First-principles data

α-Al₂O₃ (No. 167), Be substituting for Al, charge 0, spin 1/2, about C1 symmetry, nucleus: O with 3 Al at 1.79 to 1.86 Å, 2.7 Å from the atom with the most spin
functional: r2SCAN on HSE06 geometries
remark: in a test radical the isotropic part was over 25% off the all-electron value
isotropic hyperfine parameter a for ¹⁷O: -4.97 MHz
axial component of the ¹⁷O hyperfine tensor, (A∥ − A_iso)/2: -5.98 MHz

monoclinic HfO2 (P21/c), Mg on Hf's site next to Nb on Hf's site, charge 0, spin 1/2, about C1 symmetry, nucleus: O with 3 Hf at 2.05 to 2.19 Å, 2.63 Å from the atom with the most spin
functional: PBEsol on HSE06 geometries
remark: this charge is never the stable one
isotropic hyperfine parameter a for ¹⁷O: -10.4 MHz
axial component of the ¹⁷O hyperfine tensor, (A∥ − A_iso)/2: -15.1 MHz
site spin magnetisation (Voronoi-cell integration): 0.096 electrons

monoclinic ZrO₂ (No. 14), Rh substituting for Zr, charge +2, spin 3/2, about C1 symmetry, nucleus: O with 1 Rh at 1.83 Å and 2 Zr at 2.29 to 2.56 Å, 1.83 Å from the atom with the most spin
functional: HSE06 hybrid DFT
remark: a lower, rearranged state exists
isotropic hyperfine parameter a for ¹⁷O: -16.3 MHz
axial component of the ¹⁷O hyperfine tensor, (A∥ − A_iso)/2: 15.3 MHz
nuclear quadrupole coupling constant of ¹⁷O: -2.94 MHz
η_EFG: 0.46
site spin magnetisation (Voronoi-cell integration): 0.555 electrons
s-orbital spin population in the atom's PAW sphere: 0.010 electrons